Calculated properties

[HSE06] Ba5Sb4 in P2_1/c, no. 14, Bi(Sb) defect (7-fold site), 1 of 16 replaced: calculated largest gap near EF = 0.773 eV, calculated HOMO-LUMO gap = 0.773 eV